DFT results

| crystal | symmetry | theory | compression modulus [GPa] |
|---|---|---|---|
| FeGa2 | Pmmm | PET-OMat-S (machine-learned potential) | 113 |
| Sc2Ga3AlN6 | Cmmm | DFT-PBEsol | 219 |
| FeWB4 | Immm | DFT-PBEsol | 291 |
| B3AlP2As2 | R3m | DFT-PBEsol | 121 |
| AgAuAl2O4 | P-6m2 | PBEsol+D3 | 182 |
| monoclinic Cd3CsLiO4 | Cm | DFT-PBEsol | 74 |
| tetragonal BIn3N2P2 | P-4m2 | DFT-r2SCAN | 118 |
| Zn8SeTe7 | P-42m | Stillinger-Weber (force field) | 57 |
| tetragonal Ge3LaPt | I4mm | PET-OMat-S (machine-learned potential) | 91 |
| tetragonal Pd3Sc2Y | P4/mmm | DFT-PBEsol | 114 |
| tetragonal Mo2V | I4/mmm | DFT-r2SCAN | 249 |
| triclinic AlAs6B2GaIn2 | P1 | PET-OMat-S (machine-learned potential) | 70 |